Task: estimate the r²SCAN+rVV10 result for LiBaAl3N4 [P-1, no. 2].
Answer: net moment 0.00 μB per atom

Task: estimate the r2SCAN meta-GGA result for AgAl2F7 [Imma, no. 74].
Answer: bulk modulus 62 GPa

Q: What does r2SCAN meta-GGA give for the (3 3 1) face of Hf2ReIr [Fm-3m, no. 225]?
A: The surface energy is 2.91 J/m².

Task: estimate the r2SCAN meta-GGA result for V2Ni2Pt [C2/m, no. 12].
Answer: largest atomic moment 1.06 μB, magnetisation 0.00 T, size of the spin polarisation at Fermi level 0.00 % and lead of parallel spins over the best other order -37.4 meV per magnetic atom

Task: estimate the DD-RSH-CAM with spin-orbit coupling result for InGaN2 [Pna21, no. 33].
Answer: computed excess of the least direct gap over the band gap by DD-RSH-CAM 0.00 eV

Task: estimate the r2SCAN meta-GGA result for D019 WIr3 [P63/mmc, no. 194].
Answer: spin polarisation of the current, negative for the minority spin 0.00 %, lowest plasma frequency of any direction 4.84 eV, highest plasma frequency of any direction 5.26 eV, resistivity times mean free path 10.7 10⁻¹⁶ Ω m², resistivity times mean free path, along the best axis 9.4 10⁻¹⁶ Ω m² and resistivity times mean free path, along the worst axis 11.4 10⁻¹⁶ Ω m²

Q: What does HSE06 hybrid DFT give for CaLu2HfSe6 [C2/m, no. 12]?
A: The computed least direct gap is 2.65 eV and the computed band gap with spin-orbit coupling is 1.84 eV.

Q: What does r²SCAN+rVV10 give for Be8Hf9Te8 [Pmm2]?
A: The density is 8.86 g/cm³, the cohesive energy is 5.03 eV/atom and the states at Fermi level is 0.242 per eV per atom.